First-principles data

Task: estimate the r²SCAN ΔSCF result for a Bi substitutional on Hf in HfSiO₄ [I4₁/amd, #141] (charge +1, atom: Si with 4 O at 1.61 to 1.64 Å, 3.0 Å from the defect) (remark: such values missed their lab check; the frozen core may make Si's shifts 10 to 20% too large).
Answer: change in silicon 2p binding energy from its perfect-crystal value 0.44 eV, Si 2p initial-state CLS vs. defect-free bulk 0.50 eV and screening contribution to the Si 2p binding-energy shift with respect to the pristine crystal -0.06 eV

Task: estimate the r²SCAN ΔSCF result for a Si substitutional on Ga next to a vacancy on the As sublattice in CuAu-type InGaAs₂ (In and Ga in alternate (001) planes (the real alloy is mostly random), charge 0, atom: Si with 3 As at 2.44 to 2.47 Å, part of the defect) (remark: such values missed their lab check; one k-point can split like atoms by about 0.3 eV; the frozen core may make Si's shifts 10 to 20% too large).
Answer: Si 2p binding energy minus that of silicon substituting for gallium in charge state +1 -1.43 eV, initial-state contribution to the Si 2p core-level shift relative to substitutional Si on the Ga site in charge state +1 -1.45 eV and Si 2p XPS shift due to final-state effects (referenced to silicon substituting for gallium in the +1 charge state) 0.02 eV

Task: estimate the HSE06 ΔSCF result for a Si atom (bonded to 3 O at 1.60 to 1.61 Å and 1 N at 1.73 Å; bonded to the added O; 0.8 Å into the amorphous SiO2 from the interface) at an N dangling bond (backed by two Si) with O in place of the N (charge 0; 0.1 Å into the amorphous SiO2 from the interface) in a stack of nitrided SiO₂ on Si₀.₇₅Ge₀.₂₅(110) strained to the Si lattice constant (remark: atoms' shifts narrowly missed their lab check; one small model of the interface; the frozen core made Si's shifts 12% too large in test molecules; includes this model's interface dipole).
Answer: Si 2p binding energy minus its average over interior sites of the Si₀.₇₅Ge₀.₂₅ without the defect 2.80 eV

Q: What does PBEsol ΔSCF on HSE06 geometries give for a Si atom (bonded to 4 Si at 2.35 to 2.62 Å; 2.1 Å from the defect's centre; 0.7 Å into the Si from the interface) at a Si vacancy (charge -2; 2.0 Å into the Si from the interface) in a stack of pseudomorphic Si0.5Ge0.5 on Si(001) (remark: atoms' shifts narrowly missed their lab check; one small model of the interface; the frozen core made Si's shifts 12% too large in test molecules; includes this model's interface dipole)?
A: The Si 2p binding energy minus its average over interior sites of the Si₀.₅Ge₀.₅ without the defect is -0.72 eV, the Si 2p initial-state shift with respect to the average binding energy in the interior of the Si₀.₅Ge₀.₅ without the defect is -0.60 eV and the screening contribution to the Si 2p core-level shift, referenced to the average inside the Si₀.₅Ge₀.₅ without the defect is -0.12 eV.

Task: estimate the PBEsol ΔSCF on HSE06 geometries result for a Si atom (bonded to 4 O at 1.59 to 1.66 Å; 2.4 Å from the defect's centre; 3.1 Å into the amorphous SiO2 from the interface at the C face (000-1) of 4H-SiC) at an O vacancy (charge +1; spin moment 1 μB; 5.4 Å into the amorphous SiO2 from the interface at the C face (000-1) of 4H-SiC) in a stack of nitrided SiO2 on the polar faces of 4H-SiC (remark: atoms' shifts narrowly missed their lab check; one small model of the interface; the mean of any spin-split line; the carrier is trapped on other atoms nearby; the frozen core made Si's shifts 12% too large in test molecules; includes this model's interface dipole).
Answer: Si 2p binding energy shift with respect to the average in the interior of defect-free 4H-SiC 2.46 eV

Q: What does HSE06 ΔSCF give for a Si atom (bonded to 4 O at 1.57 to 1.79 Å; 3.3 Å from the defect's centre; 3.6 Å into the amorphous SiO2 from the interface) at an O vacancy (charge +2; 1.3 Å into the amorphous SiO2 from the interface) in a stack of a-SiO₂/(2̄01) β-Ga₂O₃ heterostructure (remark: atoms' shifts narrowly missed their lab check; one small model of the interface; includes a wider rearrangement of the stack; atoms move off their sites; the frozen core made Si's shifts 12% too large in test molecules)?
A: The E_B(Si 2p, with defect) − E_B(Si 2p, same atom without defect) is 1.04 eV.

Q: What does HSE06 ΔSCF give for a Si atom (bonded to 2 O at 1.62 to 1.65 Å and 2 Si at 2.31 to 2.32 Å; bonded to the added O; 2.5 Å into the Si from the interface) at a regular Si-Si bond with added O (charge 0; 1.5 Å into the Si from the interface) in a stack of structural model 3 of SiO₂ on (001)-oriented Si (remark: atoms' shifts narrowly missed their lab check; one small model of the interface; the frozen core made Si's shifts 12% too large in test molecules)?
A: The Si 2p core-level binding-energy shift ΔE_B from the average peak position inside the pristine silicon is 1.47 eV.

Q: What does PBEsol ΔSCF on HSE06 geometries give for a Si atom (bonded to 4 O at 1.58 to 1.69 Å; 2.6 Å from the defect's centre; 0.9 Å into the amorphous SiO2 from the interface) at an O vacancy (charge +2; 0.4 Å into the orthorhombic Hf0.5Zr0.5O2 from the interface) in a stack of orthorhombic Hf0.5Zr0.5O2(100) on amorphous SiO2 (remark: atoms' shifts narrowly missed their lab check; one small model of the interface; the alloy is an ordered stand-in; the frozen core made Si's shifts 12% too large in test molecules)?
A: The E_B(Si 2p, with defect) − E_B(Si 2p, same atom without defect) is 0.73 eV, the ΔE_B^initial(Si 2p) vs. the same atom without the defect is 0.64 eV and the Si 2p chemical shift due to final-state effects, relative to the same atom in the defect-free system is 0.09 eV.

Q: What does r²SCAN ΔSCF give for a La substitutional on Hf next to a Si substitutional on Hf in m-HfO₂ (charge -1, atom: Si with 4 O at 1.63 to 1.70 Å, part of the defect) (remark: such values missed their lab check; the frozen core may make Si's shifts 10 to 20% too large)?
A: The Si 2p binding energy minus that of silicon substituting for hafnium in charge state 0 is -0.34 eV, the initial-state contribution to the Si 2p core-level shift relative to substitutional Si on the Hf site in charge state 0 is -0.39 eV and the Si 2p XPS shift due to final-state effects (referenced to silicon substituting for hafnium in the 0 charge state) is 0.05 eV.

Task: estimate the PBEsol ΔSCF on r²SCAN geometries result for a Sc substitutional on Al next to a Si substitutional on Al in w-AlN (charge +1, atom: Si with 4 N at 1.75 to 1.78 Å, part of the defect) (remark: such values missed their lab check; the frozen core may make Si's shifts 10 to 20% too large).
Answer: Si 2p binding energy minus that of silicon substituting for aluminum in charge state +1 -0.12 eV

Task: estimate the HSE06 ΔSCF on r²SCAN geometries result for S on Si's site next to interstitial Ni in diamond cubic Si [Fd-3m] (charge +2, atom: Si with 3 Si at 2.35 to 2.36 Å and 1 S at 2.36 Å, 2.4 Å from the defect) (remark: such values missed their lab check; one k-point can split like atoms by about 0.3 eV; the frozen core may make Si's shifts 10 to 20% too large).
Answer: change in silicon 2p binding energy from its perfect-crystal value 1.55 eV

Task: estimate the r²SCAN ΔSCF result for a Si substitutional on Y next to a Si substitutional on Y in cubic Y₂O₃ [Ia3̄, #206] (charge +2, on the Y site with 6 O at 2.25 to 2.33 Å, atom: Si with 4 O at 1.66 to 1.69 Å, part of the defect) (remark: such values missed their lab check; the frozen core may make Si's shifts 10 to 20% too large).
Answer: Si 2p binding energy minus that of silicon substituting for yttrium in charge state +1 0.00 eV, initial-state contribution to the Si 2p core-level shift relative to substitutional Si on the Y site in charge state +1 -0.02 eV and Si 2p XPS shift due to final-state effects (referenced to silicon substituting for yttrium in the +1 charge state) 0.02 eV